La2HfO2N2 [Pbam] by r2SCAN → formation energy -2.61 eV/atom
tetragonal Mg₃NiO₄ [I4/mmm] by r2SCAN+U+rVV10 → computed least direct gap 4.30 eV
1T-SiTe₂ [P-3m1], wavelength: 1240, thickness: 10 by r2SCAN → least plasma energy over polarisations 2.10 eV, ratio of the second-greatest to the greatest of the three principal plasma energies 1, reflectance at 1240 nm 50 %, plasmonic quality −ε1/ε2 at 1240 nm 0.00, lightness L* 67, redness a* 12
trigonal Sc₄Nb₅C₄N₅ [P-3m1], spin-orbit: if heavy by r2SCAN with the coupling to phonons → Sommerfeld coefficient γ in r2SCAN, with any correction for spin-orbit coupling 20.22 mJ/(mol K²)
tetragonal Cu₂MgGeTe₄ [I-42m], temperature: 300 by HSE06 → lattice thermal conductivity along c at 300 K by the Boltzmann equation in HSE06 4.90 W/(m K)
rhombohedral Cr₃SnS₈ [R-3m] by r2SCAN, for the best-conducting or the mean polarisation (remark: above a zero of ε1 at 0.84 eV that is too damped to count) → energy of the lowest plasmon for the best-conducting or the mean polarisation 20.40 eV
cubic LiAuAl₂ [Fm-3m] by r2SCAN → spin polarisation of the current, negative for the minority spin 0.00 %, lowest plasma frequency of any direction 4.75 eV, highest plasma frequency of any direction 4.75 eV, resistivity times mean free path 20.6 10⁻¹⁶ Ω m², resistivity times mean free path, along the best axis 20.6 10⁻¹⁶ Ω m², resistivity times mean free path, along the worst axis 20.6 10⁻¹⁶ Ω m²
trigonal Pb₂GeO₆ [P321] by r2SCAN → bulk modulus 161 GPa